Relaxed structures from a DFT study of Au on Ir's site at the 1/2⟨110⟩ 60° dislocation in Ir (Fm-3m)

They can include metastable forms and reference structures, such as a clean host or a free molecule. Learned potentials proposed many of the starting structures, and made any amorphous part.

The defect in the dipole's cell (AuIr629), relaxed in PBEsol with the first 429 atoms held:
630
Lattice="41.2196 0 -0.6772 1.2199 26.5685 0.7014 0 0 8.1259" pbc="T T T"
Ir 29.19 1.041 -0.292
Ir 24.336 1.26 -0.314
Ir 26.027 3.374 -0.24
Ir 27.737 5.492 -0.171
Ir 22.82 5.698 -0.175
Ir 24.94 7.872 -0.109
Ir 20.484 8.04 -0.073
Ir 26.536 10.019 -0.053
Ir 41.806 18.627 -0.056
Ir 16.011 7.983 0.024
Ir 21.998 10.23 -0.01
Ir 28.119 12.183 -0.007
Ir 23.564 12.403 0.025
Ir 29.71 14.351 0.036
Ir 17.475 10.246 0.074
Ir 19.005 12.484 0.07
Ir 25.146 14.57 0.064
Ir 15.953 14.682 0.139
Ir 20.551 14.695 0.09
Ir 31.289 16.51 0.081
Ir 26.728 16.74 0.107
Ir 22.118 16.889 0.12
Ir 37.31 18.581 0.092
Ir 32.864 18.65 0.14
Ir 12.946 10.178 0.213
Ir 14.444 12.432 0.158
Ir 11.351 14.57 0.23
Ir 28.342 18.902 0.157
Ir 23.715 19.074 0.159
Ir 35.217 20.875 0.216
Ir 30.177 21.048 0.21
Ir 25.382 21.24 0.206
Ir 11.497 7.925 0.259
Ir 9.859 12.287 0.304
Ir 40.238 20.882 0.269
Ir 36.831 23.016 0.337
Ir 31.897 23.159 0.285
Ir 27.056 23.379 0.269
Ir 28.732 25.497 0.338
Ir 23.893 25.694 0.313
Ir 8.376 9.992 0.387
Ir 6.76 14.384 0.36
Ir 3.665 16.476 0.445
Ir 33.594 25.281 0.363
Ir 41.779 23.073 0.463
Ir 7.292 1.122 0.678
Ir 8.803 3.365 0.669
Ir 10.305 5.602 0.677
Ir 12.145 1.304 0.775
Ir 17.028 1.386 0.948
Ir 13.699 3.519 0.879
Ir 21.9 1.357 1.022
Ir 18.641 3.585 1.041
Ir 26.766 1.15 1.052
Ir 28.447 3.265 1.122
Ir 23.597 3.489 1.104
Ir 15.245 5.711 1.092
Ir 25.317 5.599 1.183
Ir 20.22 5.746 1.175
Ir 27.206 7.746 1.238
Ir 18.258 8.008 1.315
Ir 22.705 7.995 1.259
Ir 24.265 10.141 1.319
Ir 3.972 20.985 1.343
Ir 19.733 10.259 1.379
Ir 25.842 12.299 1.363
Ir 21.284 12.469 1.398
Ir 27.432 14.466 1.405
Ir 22.851 14.649 1.43
Ir 39.549 18.618 1.397
Ir 5.482 23.209 1.39
Ir 6.988 25.452 1.382
Ir 13.752 7.978 1.495
Ir 15.216 10.219 1.49
Ir 16.726 12.467 1.462
Ir 13.652 14.636 1.533
Ir 18.251 14.704 1.465
Ir 29.015 16.632 1.451
Ir 24.428 16.827 1.468
Ir 15.171 16.891 1.512
Ir 19.802 16.921 1.481
Ir 35.088 18.574 1.476
Ir 30.62 18.785 1.506
Ir 12.038 19.034 1.535
Ir 26.037 19 1.513
Ir 16.707 19.131 1.51
Ir 21.382 19.122 1.511
Ir 8.789 21.141 1.481
Ir 13.537 21.285 1.504
Ir 18.272 21.353 1.531
Ir 10.291 23.387 1.456
Ir 15.081 23.522 1.514
Ir 11.82 25.629 1.454
Ir 12.154 12.372 1.579
Ir 9.054 14.484 1.645
Ir 10.546 16.768 1.584
Ir 7.398 18.868 1.626
Ir 32.638 20.94 1.566
Ir 37.769 20.859 1.583
Ir 27.77 21.151 1.564
Ir 23.007 21.306 1.554
Ir 29.471 23.274 1.63
Ir 24.653 23.467 1.613
Ir 19.867 23.557 1.579
Ir 16.652 25.742 1.564
Ir 21.483 25.749 1.647
Ir 9.222 7.81 1.74
Ir 10.664 10.097 1.656
Ir 7.565 12.187 1.735
Ir 5.95 16.577 1.71
Ir 39.316 23.04 1.737
Ir 34.341 23.053 1.656
Ir 31.159 25.386 1.703
Ir 26.309 25.604 1.682
Ir 2.84 18.652 1.851
Ir 9.719 1.218 2.072
Ir 11.224 3.461 2.081
Ir 14.583 1.353 2.225
Ir 19.468 1.397 2.347
Ir 16.165 3.555 2.34
Ir 12.782 5.647 2.277
Ir 29.19 1.041 2.416
Ir 24.336 1.26 2.395
Ir 21.138 3.581 2.435
Ir 1.477 20.935 2.418
Ir 26.027 3.374 2.469
Ir 27.737 5.492 2.538
Ir 17.706 5.741 2.507
Ir 22.82 5.698 2.534
Ir 24.94 7.872 2.6
Ir 20.484 8.04 2.636
Ir 16.011 7.983 2.732
Ir 26.536 10.019 2.656
Ir 21.998 10.23 2.698
Ir 28.119 12.183 2.702
Ir 23.564 12.403 2.733
Ir 29.71 14.351 2.745
Ir 41.806 18.627 2.653
Ir 3.046 23.114 2.665
Ir 17.475 10.246 2.783
Ir 19.005 12.484 2.778
Ir 25.146 14.57 2.772
Ir 15.953 14.682 2.848
Ir 20.551 14.695 2.799
Ir 31.289 16.51 2.79
Ir 26.728 16.74 2.816
Ir 17.486 16.921 2.847
Ir 22.118 16.889 2.828
Ir 37.31 18.581 2.8
Ir 32.864 18.65 2.849
Ir 6.395 21.055 2.807
Ir 11.166 21.22 2.848
Ir 7.888 23.301 2.78
Ir 12.688 23.464 2.837
Ir 9.407 25.544 2.772
Ir 12.946 10.178 2.922
Ir 14.444 12.432 2.867
Ir 11.351 14.57 2.938
Ir 12.857 16.839 2.896
Ir 28.342 18.902 2.866
Ir 9.711 18.96 2.923
Ir 14.371 19.093 2.871
Ir 19.045 19.142 2.863
Ir 23.715 19.074 2.867
Ir 35.217 20.875 2.925
Ir 30.177 21.048 2.919
Ir 25.382 21.24 2.915
Ir 15.905 21.333 2.87
Ir 20.639 21.343 2.898
Ir 17.475 23.554 2.904
Ir 14.233 25.7 2.857
Ir 11.497 7.925 2.968
Ir 9.859 12.287 3.013
Ir 8.244 16.68 2.993
Ir 40.238 20.882 2.977
Ir 36.831 23.016 3.045
Ir 31.897 23.159 2.993
Ir 27.056 23.379 2.977
Ir 22.258 23.529 2.953
Ir 28.732 25.497 3.046
Ir 23.893 25.694 3.022
Ir 19.07 25.762 2.969
Ir 8.376 9.992 3.096
Ir 6.76 14.384 3.069
Ir 5.106 18.754 3.079
Ir 33.594 25.281 3.072
Ir 3.665 16.476 3.154
Ir 41.779 23.073 3.171
Ir 7.292 1.122 3.386
Ir 8.803 3.365 3.377
Ir 10.305 5.602 3.386
Ir 12.145 1.304 3.484
Ir 13.699 3.519 3.587
Ir 17.028 1.386 3.657
Ir 21.9 1.357 3.731
Ir 18.641 3.585 3.749
Ir 26.766 1.15 3.761
Ir 28.447 3.265 3.831
Ir 23.597 3.489 3.813
Ir 15.245 5.711 3.801
Ir 25.317 5.599 3.892
Ir 20.22 5.746 3.883
Ir 27.206 7.746 3.947
Ir 18.258 8.008 4.023
Ir 22.705 7.995 3.968
Ir 24.265 10.141 4.028
Ir 19.733 10.259 4.088
Ir 25.842 12.299 4.071
Ir 21.284 12.469 4.106
Ir 27.432 14.466 4.114
Ir 22.851 14.649 4.139
Ir 39.549 18.618 4.106
Ir 3.972 20.985 4.051
Ir 5.482 23.209 4.098
Ir 6.988 25.452 4.091
Ir 13.752 7.978 4.203
Ir 15.216 10.219 4.199
Ir 16.726 12.467 4.17
Ir 13.652 14.636 4.241
Ir 18.251 14.704 4.174
Ir 29.015 16.632 4.16
Ir 24.428 16.827 4.177
Ir 15.171 16.891 4.221
Ir 19.802 16.921 4.19
Ir 35.088 18.574 4.184
Ir 30.62 18.785 4.215
Ir 12.038 19.034 4.244
Ir 26.037 19 4.222
Ir 16.707 19.132 4.218
Ir 21.382 19.122 4.219
Ir 8.789 21.141 4.19
Ir 13.537 21.285 4.213
Ir 18.272 21.353 4.239
Ir 10.291 23.387 4.164
Ir 15.081 23.522 4.222
Ir 11.82 25.629 4.163
Ir 12.154 12.372 4.288
Ir 10.546 16.768 4.292
Ir 7.398 18.868 4.335
Ir 32.638 20.94 4.275
Ir 37.769 20.859 4.292
Ir 27.77 21.151 4.273
Ir 23.007 21.306 4.263
Ir 29.471 23.274 4.339
Ir 24.653 23.467 4.322
Ir 19.867 23.557 4.287
Ir 16.652 25.742 4.273
Ir 9.222 7.81 4.449
Ir 10.664 10.097 4.365
Ir 7.565 12.187 4.444
Ir 9.054 14.484 4.353
Ir 5.95 16.577 4.419
Ir 39.316 23.04 4.446
Ir 34.341 23.053 4.365
Ir 31.159 25.386 4.411
Ir 26.309 25.604 4.39
Ir 21.483 25.749 4.355
Ir 2.84 18.652 4.56
Ir 9.719 1.218 4.78
Ir 11.224 3.461 4.79
Ir 14.583 1.353 4.933
Ir 16.165 3.555 5.048
Ir 12.782 5.647 4.985
Ir 29.19 1.041 5.125
Ir 24.336 1.26 5.103
Ir 19.468 1.397 5.056
Ir 21.138 3.581 5.144
Ir 1.477 20.935 5.127
Ir 26.027 3.374 5.178
Ir 27.737 5.492 5.246
Ir 17.706 5.741 5.216
Ir 22.82 5.698 5.243
Ir 24.94 7.872 5.308
Ir 20.484 8.04 5.344
Ir 16.011 7.983 5.441
Ir 26.536 10.019 5.365
Ir 21.998 10.23 5.407
Ir 28.119 12.183 5.411
Ir 23.564 12.403 5.442
Ir 41.806 18.627 5.361
Ir 3.046 23.114 5.374
Ir 17.475 10.246 5.492
Ir 19.005 12.484 5.487
Ir 29.71 14.351 5.454
Ir 25.146 14.57 5.481
Ir 20.551 14.695 5.508
Ir 31.289 16.51 5.499
Ir 26.728 16.74 5.525
Ir 22.118 16.889 5.537
Ir 37.31 18.581 5.509
Ir 6.395 21.055 5.516
Ir 7.888 23.301 5.489
Ir 12.688 23.464 5.546
Ir 9.407 25.544 5.481
Ir 12.946 10.178 5.63
Ir 14.444 12.432 5.576
Ir 11.351 14.57 5.647
Ir 15.953 14.682 5.556
Ir 12.857 16.839 5.605
Ir 17.486 16.921 5.556
Ir 32.864 18.65 5.557
Ir 28.342 18.902 5.574
Ir 9.711 18.96 5.631
Ir 14.371 19.093 5.58
Ir 19.045 19.142 5.572
Ir 23.715 19.074 5.576
Ir 35.217 20.875 5.634
Ir 30.177 21.048 5.628
Ir 11.166 21.22 5.557
Ir 25.382 21.24 5.623
Ir 15.905 21.333 5.579
Ir 20.639 21.343 5.607
Ir 17.475 23.554 5.613
Ir 14.233 25.7 5.565
Ir 11.497 7.925 5.676
Ir 9.859 12.287 5.722
Ir 8.244 16.68 5.702
Ir 40.238 20.882 5.686
Ir 31.897 23.159 5.702
Ir 27.056 23.379 5.686
Ir 22.258 23.529 5.662
Ir 23.893 25.694 5.73
Ir 19.07 25.762 5.678
Ir 8.376 9.992 5.804
Ir 6.76 14.384 5.778
Ir 5.106 18.754 5.788
Ir 36.831 23.016 5.754
Ir 33.594 25.281 5.78
Ir 28.732 25.497 5.755
Ir 3.665 16.476 5.862
Ir 41.779 23.073 5.88
Ir 7.292 1.122 6.095
Ir 8.803 3.365 6.086
Ir 10.305 5.602 6.094
Ir 12.145 1.304 6.192
Ir 13.699 3.519 6.296
Ir 17.028 1.386 6.366
Ir 21.9 1.357 6.439
Ir 26.766 1.15 6.47
Ir 28.447 3.265 6.539
Ir 23.597 3.489 6.521
Ir 18.641 3.585 6.458
Ir 15.245 5.711 6.509
Ir 25.317 5.599 6.6
Ir 20.22 5.746 6.592
Ir 27.206 7.746 6.655
Ir 18.258 8.008 6.732
Ir 22.705 7.995 6.677
Ir 24.265 10.141 6.737
Ir 19.733 10.259 6.796
Ir 25.842 12.299 6.78
Ir 21.284 12.469 6.815
Ir 27.432 14.466 6.823
Ir 22.851 14.649 6.848
Ir 39.549 18.618 6.814
Ir 3.972 20.985 6.76
Ir 5.482 23.209 6.807
Ir 6.988 25.452 6.799
Ir 13.752 7.978 6.912
Ir 15.216 10.219 6.908
Ir 16.726 12.467 6.879
Ir 18.251 14.704 6.882
Ir 29.015 16.632 6.869
Ir 24.428 16.827 6.886
Ir 15.171 16.891 6.929
Ir 19.802 16.921 6.899
Ir 35.088 18.574 6.893
Ir 30.62 18.785 6.923
Ir 26.037 19 6.931
Ir 16.707 19.132 6.927
Ir 21.382 19.122 6.928
Ir 8.789 21.141 6.899
Ir 13.537 21.285 6.922
Ir 18.272 21.353 6.948
Ir 10.291 23.387 6.873
Ir 15.081 23.522 6.931
Ir 11.82 25.629 6.871
Ir 12.154 12.372 6.997
Ir 13.652 14.636 6.95
Ir 10.546 16.768 7.001
Ir 7.398 18.868 7.043
Ir 12.038 19.034 6.952
Ir 32.638 20.94 6.983
Ir 37.769 20.859 7.001
Ir 27.77 21.151 6.981
Ir 23.007 21.306 6.971
Ir 29.471 23.274 7.048
Ir 24.653 23.467 7.03
Ir 19.867 23.557 6.996
Ir 16.652 25.742 6.982
Ir 10.664 10.097 7.074
Ir 9.054 14.484 7.062
Ir 5.95 16.577 7.128
Ir 34.341 23.053 7.074
Ir 31.159 25.386 7.12
Ir 26.309 25.604 7.099
Ir 21.483 25.749 7.064
Ir 9.222 7.81 7.158
Ir 7.565 12.187 7.153
Ir 39.316 23.04 7.155
Ir 2.84 18.652 7.269
Ir 9.719 1.218 7.489
Ir 11.224 3.461 7.498
Ir 14.583 1.353 7.642
Ir 12.782 5.647 7.694
Ir 19.468 1.397 7.765
Ir 16.165 3.555 7.757
Ir 1.477 20.935 7.836
Ir 21.138 3.581 7.852
Ir 17.706 5.741 7.925
Ir 3.046 23.114 8.083
Ir 6.395 21.055 8.225
Ir 7.888 23.301 8.198
Ir 9.407 25.544 8.19
Ir 12.857 16.839 8.313
Ir 17.486 16.921 8.265
Ir 9.711 18.96 8.34
Ir 14.371 19.093 8.289
Ir 19.045 19.142 8.28
Ir 11.166 21.22 8.266
Ir 15.905 21.333 8.287
Ir 20.639 21.343 8.316
Ir 12.688 23.464 8.254
Ir 17.475 23.554 8.321
Ir 14.233 25.7 8.274
Ir 8.244 16.68 8.411
Ir 22.258 23.529 8.371
Ir 19.07 25.762 8.387
Ir 5.106 18.754 8.497
Ir 34.023 0.876 -0.261
Ir 38.848 0.851 -0.192
Ir 35.638 3.053 -0.195
Ir 30.852 3.169 -0.223
Ir 32.506 5.322 -0.163
Ir 40.431 3.062 -0.131
Ir 37.215 5.215 -0.146
Ir 34.142 7.499 -0.118
Au 38.82 7.463 -0.114
Ir 29.501 7.641 -0.119
Ir 35.74 9.69 -0.085
Ir 40.389 9.741 -0.11
Ir 31.113 9.81 -0.072
Ir 37.292 11.908 -0.063
Ir 38.824 14.136 -0.053
Ir 40.341 16.379 -0.074
Ir 32.691 11.984 -0.032
Ir 34.265 14.158 0.004
Ir 35.822 16.354 0.029
Ir 5.271 12.091 0.448
Ir 38.462 25.213 0.425
Ir 2.28 7.55 0.545
Ir 6.922 7.704 0.469
Ir 3.777 9.812 0.503
Ir 2.17 14.207 0.517
Ir 2.464 0.949 0.604
Ir 3.999 3.189 0.607
Ir 0.756 5.305 0.563
Ir 5.507 5.436 0.586
Ir 0.672 11.955 0.553
Ir 36.429 0.843 1.119
Ir 31.608 0.941 1.074
Ir 33.247 3.095 1.144
Ir 38.034 3.042 1.187
Ir 39.628 5.225 1.247
Ir 34.873 5.271 1.2
Ir 30.129 5.398 1.186
Ir 31.813 7.558 1.236
Ir 36.446 7.47 1.259
Ir 41.196 7.499 1.252
Ir 33.418 9.739 1.276
Ir 38.04 9.721 1.282
Ir 28.817 9.905 1.29
Ir 34.99 11.927 1.309
Ir 39.591 11.921 1.268
Ir 30.4 12.074 1.335
Ir 36.544 14.128 1.335
Ir 41.105 14.164 1.255
Ir 38.083 16.355 1.339
Ir 2.132 25.277 1.272
Ir 31.986 14.24 1.376
Ir 33.557 16.404 1.414
Ir 36.025 25.218 1.743
Ir 6.081 9.894 1.808
Ir 4.466 14.288 1.794
Ir 40.908 25.24 1.844
Ir 0.051 0.881 1.906
Ir 1.605 3.117 1.933
Ir 3.134 5.36 1.928
Ir 4.608 7.619 1.872
Ir 1.467 9.75 1.897
Ir 2.975 12.013 1.861
Ir 1.387 16.411 1.886
Ir 4.876 1.031 1.997
Ir 6.4 3.274 1.99
Ir 7.893 5.521 1.959
Ir 34.019 0.872 2.447
Ir 38.848 0.85 2.517
Ir 35.641 3.054 2.515
Ir 30.853 3.169 2.485
Ir 32.505 5.321 2.546
Ir 40.432 3.063 2.575
Ir 37.249 5.256 2.559
Ir 34.143 7.5 2.589
Ir 38.821 7.47 2.631
Ir 29.499 7.641 2.59
Ir 35.73 9.696 2.627
Ir 40.366 9.7 2.593
Ir 31.111 9.811 2.637
Ir 37.291 11.907 2.646
Ir 40.341 16.378 2.635
Ir 32.692 11.984 2.676
Ir 38.825 14.137 2.656
Ir 34.265 14.16 2.712
Ir 35.822 16.356 2.738
Ir 4.559 25.355 2.693
Ir 38.462 25.213 3.134
Ir 6.925 7.704 3.177
Ir 3.778 9.813 3.212
Ir 5.271 12.091 3.157
Ir 2.173 14.212 3.226
Ir 2.465 0.947 3.312
Ir 3.998 3.19 3.315
Ir 0.765 5.298 3.273
Ir 5.509 5.436 3.295
Ir 2.279 7.549 3.251
Ir 0.672 11.954 3.262
Ir 36.431 0.845 3.827
Ir 31.608 0.942 3.783
Ir 38.031 3.045 3.894
Ir 33.251 3.097 3.852
Ir 34.877 5.272 3.908
Ir 39.617 5.258 3.936
Ir 30.128 5.399 3.894
Ir 36.479 7.47 3.947
Ir 41.164 7.496 3.943
Ir 31.823 7.558 3.943
Ir 33.416 9.74 3.986
Ir 38.049 9.686 3.971
Ir 28.818 9.905 3.998
Ir 34.988 11.929 4.018
Ir 39.592 11.916 3.974
Ir 30.4 12.074 4.043
Ir 36.546 14.117 4.043
Ir 41.105 14.16 3.963
Ir 38.082 16.355 4.048
Ir 2.133 25.275 3.981
Ir 31.986 14.24 4.084
Ir 33.557 16.404 4.123
Ir 6.081 9.893 4.516
Ir 4.467 14.287 4.503
Ir 36.026 25.218 4.452
Ir 0.045 0.891 4.612
Ir 1.607 3.115 4.643
Ir 3.137 5.359 4.637
Ir 4.598 7.618 4.581
Ir 1.463 9.75 4.604
Ir 2.973 12.012 4.569
Ir 1.386 16.411 4.596
Ir 40.91 25.239 4.553
Ir 4.876 1.031 4.705
Ir 6.4 3.274 4.699
Ir 7.892 5.521 4.667
Ir 38.848 0.85 5.225
Ir 34.018 0.872 5.155
Ir 35.641 3.054 5.222
Ir 30.853 3.17 5.194
Ir 40.431 3.063 5.287
Ir 32.504 5.321 5.254
Ir 37.249 5.255 5.28
Ir 34.143 7.5 5.301
Ir 38.823 7.465 5.266
Ir 29.499 7.641 5.298
Ir 35.731 9.696 5.332
Ir 40.365 9.7 5.314
Ir 31.111 9.81 5.346
Ir 40.341 16.378 5.343
Ir 37.291 11.906 5.356
Ir 32.692 11.984 5.386
Ir 38.824 14.137 5.364
Ir 34.265 14.16 5.421
Ir 35.822 16.355 5.446
Ir 4.558 25.356 5.402
Ir 38.463 25.213 5.843
Ir 6.924 7.704 5.886
Ir 3.777 9.813 5.92
Ir 5.271 12.091 5.866
Ir 2.173 14.212 5.933
Ir 2.464 0.947 6.021
Ir 3.998 3.19 6.024
Ir 0.766 5.298 5.979
Ir 5.509 5.436 6.003
Ir 2.278 7.549 5.963
Ir 0.673 11.954 5.97
Ir 36.429 0.842 6.535
Ir 31.607 0.942 6.492
Ir 38.033 3.042 6.602
Ir 33.247 3.095 6.559
Ir 39.627 5.224 6.625
Ir 34.873 5.27 6.615
Ir 30.129 5.398 6.603
Ir 36.446 7.467 6.637
Ir 41.197 7.498 6.632
Ir 31.813 7.558 6.651
Ir 33.419 9.739 6.694
Ir 38.042 9.719 6.663
Ir 28.817 9.905 6.707
Ir 34.99 11.927 6.727
Ir 39.592 11.922 6.682
Ir 41.105 14.164 6.671
Ir 2.133 25.274 6.69
Ir 30.4 12.074 6.751
Ir 36.544 14.129 6.752
Ir 31.986 14.239 6.793
Ir 33.557 16.404 6.831
Ir 38.083 16.355 6.756
Ir 6.08 9.894 7.225
Ir 4.466 14.288 7.212
Ir 36.025 25.218 7.16
Ir 0.051 0.881 7.321
Ir 3.134 5.361 7.346
Ir 4.608 7.619 7.288
Ir 1.467 9.75 7.311
Ir 2.974 12.013 7.277
Ir 1.387 16.411 7.304
Ir 40.907 25.24 7.261
Ir 4.876 1.031 7.414
Ir 1.605 3.117 7.351
Ir 6.399 3.274 7.407
Ir 7.893 5.521 7.376
Ir 4.56 25.355 8.111
